DFT results

optB88-vdW//rev-vdW-DF2 gives the reaction CH3C(CH2)CHC(CH2)(CH3)O* → dmpd* + O* on Ru(10-15) (dmpd: 2,4-dimethylpentadienyl) (remark: not checked against measurements) a reaction energy (each species adsorbed separately) of -1.83 eV.